harmonic transition-state theory on RPBE//rev-vdW-DF2 gives the reaction SiCl2OC(CH3)(CHC(CH3)(O))* → acac* + SiCl2* on Co/Si-terminated CoSi2(110) (acac: acetylacetonate) a log10(k_f/s⁻¹) at 200 °C of 9.6, a log10(k_f/s⁻¹) at 300 °C of 10.2, a log10(k_f/s⁻¹) at 400 °C of 10.6 and a common logarithm of the rate constant of the back reaction in s⁻¹ per site, at 300 °C and unit coverages of 9.7.
harmonic transition-state theory on RPBE//rev-vdW-DF2 gives SiH3CH3(ads) → SiH2CH3(ads) + H(ads) on NiSi(010) (Ni/Si termination, b < a < c) (remark: the barrier may be too low, as DFT didn't follow the whole path) a log10(k_f/s⁻¹) at 200 °C of 12.0, a log10(k_f/s⁻¹) at 300 °C of 12.2, a log10(k_f/s⁻¹) at 400 °C of 12.4 and a log10 of the fraction of gas-phase collisions with the surface that lead to reaction at 300 °C of -3.0.